Computed values

Crystal & Space group & System & Theory & Result & observed \\
\hline
NiCu$_{2}$Al$_{3}$ (10$\bar{1}$0) & P$\bar{3}$m1, #164 & no spin & r2SCAN & γ$_{surf}$ 1.5 J m-2 & - \\
SbAsO$_{4}$ & P2$_{1}$/m, #11 & scheme: MBD-FI, parts: layers & HSE06 without dispersion (on r²SCAN+D4's structures) & exfoliation energy (HSE06, no vdW correction) 4.8 meV/Å² & - \\
orthorhombic PtSi (110) & - & - & r2SCAN & vacuum work function 4.8 eV & PtSi (Pnma): work function = 5.4 eV (approximate mid-value of reported values) \\
CaMg$_{4}$Se$_{4}$S & I4/m, #87 & - & r²SCAN+rVV10 & atomic volume 21 Å3/atom & - \\
LiLa3SnTe3 & Pm-3m & - & r²SCAN+rVV10 & atomic volume 34 Å3/atom & - \\
La2Te3O12 & P21/c & - & HSE06 & formation energy -1.7 eV atom⁻¹ & - \\
Zn$_{2}$Ti$_{3}$O$_{8}$ (511) & P$\bar{1}$, #2 & - & r2SCAN & γ$_{surf}$ 1.0 J m-2 & - \\
CsAl$_{6}$O$_{2}$N$_{5}$ & I$\bar{4}$2m, #121 & - & HSE06 & calculated min. direct gap 3.25 eV & - \\
BiGaF$_{8}$ (001) & C2/m, #12 & - & r²SCAN+rVV10 & semi-local DFT ionization potential (IP) 11.00 eV; depth of the conduction band minimum below the vacuum level in semilocal DFT 7.64 eV & - \\
La$_{2}$O$_{3}$ & P6$_{3}$mc, #186 & - & r2SCAN & ρ$_{calc}$ 6.58 g cm⁻³; decomposition energy ΔE$_{d}$ (compound minus competing phases) 35 meV/atom; crystal binding energy relative to isolated atoms 6.92 eV atom⁻¹ & La2O3 (P-3m1): density = 6.51 g/cm³ (theoretical full density), cohesive energy = 7.0141 eV per atom (0 K) \\
Ni$_{10}$Pd$_{6}$B (211) & Im$\bar{3}$m, #229 & - & r2SCAN & γ$_{surf}$ 1.8 J m-2 & - \\
Ge$_{2}$TeSe & R$\bar{3}$m, #166 & - & r²SCAN+rVV10 & total magnetic moment per atom 0.0 μ_B/atom & - \\